DFT results

| crystal | space group | case | functional | calculated band gap [eV] |
|---|---|---|---|---|
| Te$_{2}$Se | P6$_{3}$mc | - | DSH | 0.76 |
| Sn3TeSe5 | R3 | -1.5% biaxial strain in the (0001) plane | HSE06 hybrid DFT | 0.89 |
| NaIrSe$_{2}$ | R3m | - | GW (G₀W₀@r²SCAN) | 1.36 |
| InSbS$_{3}$ | C2/m | -1% biaxial strain in the (100) plane | DFT-LDA | 0.97 |
| Mg$_{3}$Pt$_{6}$CoNi$_{2}$ | C2/m | - | PBEsol+SOC | 0.00 |
| Hg$_{4}$SSe$_{2}$Te | P4/mmm | - | BLYP | 0.00 |
| Sr$_{4}$ZnCd | Cmmm | - | LDA (VWN) | 0.00 |
| Sn2Si2CGe3 | Amm2 | at 4 GPa | HSE12 | 0.00 |
| KNaZnS$_{2}$ | C2/c | - | optPBE-vdW | 2.34 |
| AlScN2 | C2/m | +3% biaxial strain in the (100) plane | HSE06 hybrid DFT | 1.93 |
| ScGaAl$_{2}$N$_{4}$ | Pmm2 | - | HSE06 hybrid DFT | 3.79 |
| YSc3O8 | Cm | -1.6% biaxial strain in the (010) plane | r²SCAN+D3(BJ)-ATM | 4.05 |